Calculated properties

[PBEsol on r²SCAN geometries] HfN (hafnium nitride) (space group Fm-3m), Ni in solid solution, rich limits from the elemental reference phases or the onset of spontaneous vacancy formation, neglecting secondary compound phases (remark: the same calculation in r2SCAN missed its lab check): activation energy for Hf-vacancy-mediated diffusion at equilibrium under Hf-rich conditions, referenced to the most stable site = 6.27 eV, equilibrium E_a for N-vacancy-assisted diffusion from the ground-state site, Hf-rich = 2.96 eV, equilibrium E_a for Hf-vacancy-assisted diffusion from the ground-state site, N-rich = 2.93 eV, activation energy for N-vacancy-mediated diffusion at equilibrium under N-rich conditions, referenced to the most stable site = 7.20 eV
[r2SCAN meta-GGA] HfB2 (hafnium boride) (space group P6/mmm), Cu in solid solution, rich limits from the elemental reference phases or the onset of spontaneous vacancy formation, neglecting secondary compound phases (remark: this method missed its lab check; may not be converged with the cell's size; this route is in doubt): activation energy for Hf-vacancy-mediated diffusion at equilibrium under Hf-rich conditions, referenced to the most stable site = 13.33 eV, equilibrium E_a for Hf-vacancy-assisted diffusion from the ground-state site, B-rich = 6.10 eV